Computed values

When an In atom (neighbours O at 2.12, 2.14, 2.16, 2.18, 2.26 and 2.42 Å; nearest metal In at 3.16 Å; 4.45 Å from the defect) at an O vacancy (charge +1; the missing O was bonded to 1 In, 1 Ga and 1 Zn; nearest metals In at 1.8 Å, Zn at 2.1 Å, Ga at 2.8 Å, In at 3.0 Å and Ga at 3.3 Å) in amorphous InGaZnO4 of low density (5.24 g/cm³) is calculated with HSE06 on r2SCAN geometries (remark: a learned potential made the glass; this form is never the stable one in HSE06), the net s spin on the atom (in its PAW sphere) is 0.003 electrons, the net p spin on the atom (in its PAW sphere) is 0.000 electrons and the net d spin on the atom (in its PAW sphere) is 0.000 electrons.

When a Ga atom (neighbours O at 1.81, 1.85, 1.90 and 1.92 Å; nearest metal In at 2.91 Å; 2.73 Å from the defect) at interstitial H (charge 0; as H on metal; nearest metals Zn at 1.8 Å, Zn at 2.4 Å, Ga at 2.7 Å, Ga at 2.8 Å and In at 3.3 Å) in a-In–Ga–Zn–O with cation ratio In:Ga:Zn = 1:3:6 is calculated with LAK on r2SCAN geometries (remark: a learned potential made the glass; the structure isn't a minimum in HSE06; this form is never the stable one in HSE06), the net s spin on the atom (in its PAW sphere) is -0.002 electrons, the net p spin on the atom (in its PAW sphere) is -0.003 electrons and the net d spin on the atom (in its PAW sphere) is -0.001 electrons.

When a Zn atom (neighbours O at 1.94, 1.96, 1.98, 2.11 and 2.44 Å; nearest metal Zn at 2.69 Å; 4.85 Å from the defect) at an O vacancy (charge +1; the missing O was bonded to 1 Ga and 2 Zn; nearest metals Zn at 1.4 Å, Ga at 1.8 Å, Zn at 3.0 Å, Zn at 3.3 Å and Ga at 3.4 Å) in non-crystalline Ga-Zn oxide of metal composition Ga:Zn = 1:2 is calculated with r2SCAN (remark: a learned potential made the glass; this form is never the stable one in HSE06), the net s spin on the atom (in its PAW sphere) is 0.003 electrons, the net p spin on the atom (in its PAW sphere) is 0.002 electrons and the net d spin on the atom (in its PAW sphere) is 0.003 electrons.

We ran r2SCAN on a Zn atom (neighbours O at 1.90, 1.94 and 2.06 Å; H at 1.62 Å; nearest metal Ga at 2.99 Å; 1.62 Å from the defect) at interstitial H (charge 0; as H on metal; nearest metals Zn at 1.6 Å, In at 2.2 Å, Ga at 2.5 Å, Ga at 3.1 Å and Ga at 3.2 Å) in a-In–Ga–Zn–O with cation ratio In:Ga:Zn = 1:3:2 (remark: a learned potential made the glass; the structure isn't a minimum in HSE06; this form is never the stable one in HSE06) and found that its net s spin on the atom (in its PAW sphere) is 0.005 electrons, its net p spin on the atom (in its PAW sphere) is 0.015 electrons and its net d spin on the atom (in its PAW sphere) is 0.026 electrons.

We ran HSE06 on r2SCAN geometries on a Ga atom (neighbours O at 1.83, 1.85 and 1.88 Å; nearest metal Ga at 2.97 Å; 1.94 Å from the defect) with the most spin in its sphere at an O vacancy (charge +1; the missing O was bonded to 1 Ga and 2 Zn; nearest metals Ga at 1.9 Å, Zn at 2.1 Å, Zn at 2.5 Å, Zn at 3.2 Å and Ga at 3.3 Å) in a-In–Ga–Zn–O with cation ratio In:Ga:Zn = 1:1:2 (remark: a learned potential made the glass; this form is never the stable one in HSE06) and found that its net s spin on the atom (in its PAW sphere) is 0.101 electrons, its net p spin on the atom (in its PAW sphere) is 0.109 electrons and its net d spin on the atom (in its PAW sphere) is 0.007 electrons.

When an O atom (neighbours Zn at 1.98 Å (which has 4 O), Zn at 1.98 Å (5 O), Ga at 2.13 Å (5 O), In at 2.24 Å (5 O); 3.35 Å from the defect) at an O vacancy (charge +1; the missing O was bonded to 1 In, 1 Ga and 1 Zn; nearest metals Ga at 1.7 Å, In at 2.0 Å, Zn at 2.5 Å, Ga at 3.2 Å and Ga at 3.5 Å) in amorphous In-Ga-Zn oxide (In:Ga:Zn = 1:4:1) is calculated with HSE06 on r2SCAN geometries (remark: a learned potential made the glass; this form is never the stable one in HSE06), the net s spin on the atom (in its PAW sphere) is 0.006 electrons and the net p spin on the atom (in its PAW sphere) is 0.066 electrons.

When an In atom (neighbours O at 2.06, 2.10, 2.11, 2.12 and 2.17 Å; nearest metal Zn at 3.05 Å; 4.15 Å from the defect) at an O vacancy holding two H (charge +1; as two H on metals; the missing O was bonded to 3 In and 1 Zn; nearest metals In at 2.2 Å, In at 2.2 Å, In at 2.5 Å, Zn at 2.6 Å and In at 3.3 Å) in non-crystalline In-Zn oxide of metal composition In:Zn = 2:1 is calculated with LAK on r2SCAN geometries (remark: a learned potential made the glass; the structure isn't a minimum in HSE06; this form is never the stable one in HSE06), the net s spin on the atom (in its PAW sphere) is -0.002 electrons, the net p spin on the atom (in its PAW sphere) is -0.002 electrons and the net d spin on the atom (in its PAW sphere) is 0.002 electrons.

We ran HSE06 on r2SCAN geometries on an O atom (neighbours Ga at 1.85 Å (which has 3 O), In at 2.11 Å (6 O), Ga at 2.14 Å (6 O), In at 2.27 Å (6 O); 3.99 Å from the defect) at an O vacancy holding one H (charge 0; as H on metal; the missing O was bonded to 1 In and 2 Ga; nearest metals Ga at 1.6 Å, Ga at 1.7 Å, In at 2.9 Å, Ga at 3.1 Å and Ga at 3.2 Å) in non-crystalline In-Ga oxide of metal composition In:Ga = 1:2 (remark: a learned potential made the glass; this form is never the stable one in HSE06) and found that its net s spin on the atom (in its PAW sphere) is 0.004 electrons and its net p spin on the atom (in its PAW sphere) is 0.053 electrons.

We ran r2SCAN on a Ga atom (neighbours O at 1.85, 1.88, 1.90 and 2.28 Å; nearest metal Ga at 2.91 Å; 4.4 Å from the defect) with the most spin in its sphere at an O vacancy holding one H (charge 0; as H on metal; the missing O was bonded to 3 Ga; nearest metals Ga at 1.8 Å, Ga at 1.9 Å, Ga at 2.3 Å, Ga at 2.9 Å and Ga at 3.3 Å) in non-crystalline Ga-Zn oxide of metal composition Ga:Zn = 5:1 (remark: a learned potential made the glass; this form is never the stable one in HSE06) and found that its net s spin on the atom (in its PAW sphere) is 0.084 electrons, its net p spin on the atom (in its PAW sphere) is 0.093 electrons and its net d spin on the atom (in its PAW sphere) is 0.014 electrons.

When an O atom (neighbours In at 2.07 Å (which has 3 O), Zn at 2.08 Å (4 O), Zn at 2.12 Å (4 O), In at 2.22 Å (6 O); 3.11 Å from the defect) at an O vacancy (charge +1; the missing O was bonded to 1 In and 3 Zn; nearest metals In at 1.6 Å, Zn at 2.0 Å, Zn at 2.2 Å, Zn at 2.6 Å and Zn at 3.0 Å) in amorphous In-Ga-Zn oxide (In:Ga:Zn = 5:1:6) is calculated with HSE06 on r2SCAN geometries (remark: a learned potential made the glass; this form is never the stable one in HSE06), the net s spin on the atom (in its PAW sphere) is 0.006 electrons and the net p spin on the atom (in its PAW sphere) is 0.085 electrons.

When a Zn atom (neighbours O at 1.92, 1.95, 2.01 and 2.10 Å; H at 1.74 Å; nearest metal Zn at 2.64 Å; 1.74 Å from the defect) at interstitial H (charge 0; as H on metal; nearest metals Zn at 1.6 Å, Zn at 1.7 Å, Zn at 1.9 Å, Zn at 3.2 Å and Zn at 3.2 Å) in a-In–Ga–Zn–O with cation ratio In:Ga:Zn = 2:1:3 is calculated with LAK on r2SCAN geometries (remark: a learned potential made the glass; the structure isn't a minimum in HSE06; this form is never the stable one in HSE06), the net s spin on the atom (in its PAW sphere) is -0.010 electrons, the net p spin on the atom (in its PAW sphere) is -0.010 electrons and the net d spin on the atom (in its PAW sphere) is 0.077 electrons.

We ran LAK on r2SCAN geometries on an O atom (neighbours Ga at 1.89 Å (which has 4 O), Ga at 1.95 Å (4 O), Ga at 1.99 Å (5 O); H at 1.54 Å; 1.54 Å from the defect) with the most spin in its sphere at interstitial H (charge 0; as H on metal; nearest metals Ga at 1.8 Å, Ga at 1.9 Å, Ga at 2.4 Å, Ga at 2.9 Å and Ga at 3.0 Å) in amorphous Ga2O3 (remark: a learned potential made the glass; the structure isn't a minimum in HSE06; this form is never the stable one in HSE06) and found that its net s spin on the atom (in its PAW sphere) is 0.019 electrons and its net p spin on the atom (in its PAW sphere) is 0.225 electrons.

When an In atom (neighbours O at 2.09, 2.18, 2.19, 2.25, 2.30 and 2.37 Å; nearest metal Ga at 3.03 Å; 3.36 Å from the defect) at an O vacancy (charge +1; the missing O was bonded to 1 In, 1 Ga and 1 Zn; nearest metals In at 2.2 Å, Ga at 2.5 Å, Zn at 2.6 Å, Zn at 2.7 Å and In at 3.4 Å) in a-In–Ga–Zn–O with cation ratio In:Ga:Zn = 3:2:1 is calculated with LAK on r2SCAN geometries (remark: a learned potential made the glass; it may ionize in a larger cell; this form is never the stable one in HSE06), the net s spin on the atom (in its PAW sphere) is 0.008 electrons, the net p spin on the atom (in its PAW sphere) is 0.000 electrons and the net d spin on the atom (in its PAW sphere) is 0.000 electrons.

When an In atom (neighbours O at 2.08, 2.16, 2.21, 2.21, 2.26 and 2.32 Å; nearest metal Ga at 3.14 Å; 4.16 Å from the defect) at an O vacancy (charge +1; the missing O was bonded to 2 In and 1 Ga; nearest metals In at 2.1 Å, In at 2.3 Å, Ga at 3.3 Å, In at 3.4 Å and In at 3.6 Å) in amorphous In-Ga oxide (In:Ga = 1:1) is calculated with r2SCAN (remark: a learned potential made the glass; it may ionize in a larger cell; this form is never the stable one in HSE06), the net s spin on the atom (in its PAW sphere) is 0.005 electrons, the net p spin on the atom (in its PAW sphere) is 0.001 electrons and the net d spin on the atom (in its PAW sphere) is 0.000 electrons.

When an In atom (neighbours O at 2.06, 2.09, 2.17, 2.17 and 2.46 Å; nearest metal Ga at 3.11 Å; 3.68 Å from the defect) at an O vacancy holding one H (charge 0; as H on metal; the missing O was bonded to 2 In and 1 Ga; nearest metals In at 1.9 Å, In at 2.0 Å, Ga at 2.7 Å, In at 3.4 Å and In at 3.6 Å) in non-crystalline In-Ga oxide of metal composition In:Ga = 2:1 is calculated with HSE06 on r2SCAN geometries (remark: a learned potential made the glass; it may ionize in a larger cell; this form is never the stable one in HSE06), the net s spin on the atom (in its PAW sphere) is 0.010 electrons, the net p spin on the atom (in its PAW sphere) is 0.016 electrons and the net d spin on the atom (in its PAW sphere) is 0.009 electrons.

When an O atom (neighbours Ga at 1.87 Å (which has 4 O), Zn at 1.97 Å (2 O), Zn at 1.99 Å (4 O), Zn at 2.17 Å (4 O); 2.87 Å from the defect) at an O vacancy (charge +1; the missing O was bonded to 1 Ga and 2 Zn; nearest metals Zn at 1.5 Å, Ga at 2.0 Å, Zn at 2.8 Å, Ga at 3.0 Å and Zn at 3.1 Å) in non-crystalline Ga-Zn oxide of metal composition Ga:Zn = 2:1 is calculated with LAK on r2SCAN geometries (remark: a learned potential made the glass; this form is never the stable one in HSE06), the net s spin on the atom (in its PAW sphere) is 0.007 electrons and the net p spin on the atom (in its PAW sphere) is 0.057 electrons.

When an O atom (neighbours Zn at 1.87 Å (which has 3 O), Zn at 1.97 Å (4 O), In at 2.14 Å (6 O); 3.0 Å from the defect) at an O vacancy (charge +1; the missing O was bonded to 1 In, 1 Ga and 2 Zn; nearest metals Ga at 2.0 Å, Zn at 2.1 Å, Zn at 2.3 Å, In at 2.6 Å and Ga at 3.3 Å) in a-In–Ga–Zn–O with cation ratio In:Ga:Zn = 3:1:2 is calculated with LAK on r2SCAN geometries (remark: a learned potential made the glass; this form is never the stable one in HSE06), the net s spin on the atom (in its PAW sphere) is 0.002 electrons and the net p spin on the atom (in its PAW sphere) is 0.031 electrons.

We ran r2SCAN on a Zn atom (neighbours O at 1.93, 1.99, 2.01, 2.15 and 2.17 Å; nearest metal Zn at 2.76 Å; 2.98 Å from the defect) at an O vacancy holding one H (charge 0; as H on metal; the missing O was bonded to 3 Ga; nearest metals Ga at 1.8 Å, Ga at 1.9 Å, Ga at 2.3 Å, Zn at 3.1 Å and Zn at 3.2 Å) in non-crystalline Ga-Zn oxide of metal composition Ga:Zn = 1:1 (remark: a learned potential made the glass; this form is never the stable one in HSE06) and found that its net s spin on the atom (in its PAW sphere) is 0.003 electrons, its net p spin on the atom (in its PAW sphere) is 0.003 electrons and its net d spin on the atom (in its PAW sphere) is 0.004 electrons.

We ran r2SCAN on a Zn atom (neighbours O at 1.97, 1.99, 2.00 and 2.02 Å; nearest metal Zn at 2.80 Å; 4.6 Å from the defect) at an O vacancy (charge +1; the missing O was bonded to 1 Ga and 2 Zn; nearest metals Ga at 1.7 Å, Zn at 1.9 Å, Zn at 2.8 Å, Ga at 3.3 Å and Zn at 3.4 Å) in a-In–Ga–Zn–O with cation ratio In:Ga:Zn = 1:1:4 (remark: a learned potential made the glass; this form is never the stable one in HSE06) and found that its net s spin on the atom (in its PAW sphere) is 0.001 electrons, its net p spin on the atom (in its PAW sphere) is 0.001 electrons and its net d spin on the atom (in its PAW sphere) is 0.001 electrons.

When an In atom (neighbours O at 2.08, 2.08, 2.09, 2.16 and 2.27 Å; nearest metal Zn at 2.96 Å; 4.05 Å from the defect) at interstitial H (charge 0; as H on metal; nearest metals Zn at 1.8 Å, Ga at 2.5 Å, Ga at 2.9 Å, Ga at 3.0 Å and Ga at 3.1 Å) in a-In–Ga–Zn–O with cation ratio In:Ga:Zn = 1:2:1 is calculated with LAK on r2SCAN geometries (remark: a learned potential made the glass; this form is never the stable one in HSE06), the net s spin on the atom (in its PAW sphere) is -0.001 electrons, the net p spin on the atom (in its PAW sphere) is -0.001 electrons and the net d spin on the atom (in its PAW sphere) is 0.000 electrons.

We ran LAK on r2SCAN geometries on an In atom (neighbours O at 2.09, 2.11, 2.12, 2.22 and 2.29 Å; nearest metal Ga at 3.13 Å; 5.04 Å from the defect) at an O vacancy holding one H (charge 0; as H on metal; the missing O was bonded to 1 In and 2 Ga; nearest metals Ga at 1.9 Å, In at 1.9 Å, Ga at 2.1 Å, Ga at 3.1 Å and Ga at 3.6 Å) in amorphous In-Ga-Zn oxide (In:Ga:Zn = 2:3:1) (remark: a learned potential made the glass; this form is never the stable one in HSE06) and found that its net s spin on the atom (in its PAW sphere) is 0.001 electrons, its net p spin on the atom (in its PAW sphere) is 0.001 electrons and its net d spin on the atom (in its PAW sphere) is 0.001 electrons.

When an In atom (neighbours O at 2.11, 2.15, 2.18 and 2.19 Å; nearest metal Zn at 2.96 Å; 2.11 Å from the defect) at an O vacancy holding one H (charge 0; as H on metal; the missing O was bonded to 3 In; nearest metals In at 1.9 Å, In at 2.1 Å, In at 2.5 Å, Zn at 2.6 Å and In at 3.6 Å) in a-In–Ga–Zn–O with cation ratio In:Ga:Zn = 3:1:1 is calculated with r2SCAN (remark: a learned potential made the glass; this form is never the stable one in HSE06), the net s spin on the atom (in its PAW sphere) is 0.056 electrons, the net p spin on the atom (in its PAW sphere) is 0.064 electrons and the net d spin on the atom (in its PAW sphere) is 0.008 electrons.

When an O atom (neighbours Zn at 1.94 Å (which has 4 O), Zn at 1.98 Å (4 O), Zn at 2.08 Å (4 O), In at 2.13 Å (3 O); 4.25 Å from the defect) at an O vacancy holding one H (charge 0; as H on metal; the missing O was bonded to 2 In and 2 Zn; nearest metals Zn at 2.0 Å, In at 2.1 Å, In at 2.4 Å, Zn at 3.0 Å and Zn at 3.1 Å) in non-crystalline In-Zn oxide of metal composition In:Zn = 1:3 is calculated with LAK on r2SCAN geometries (remark: a learned potential made the glass; this form is never the stable one in HSE06), the net s spin on the atom (in its PAW sphere) is 0.005 electrons and the net p spin on the atom (in its PAW sphere) is 0.065 electrons.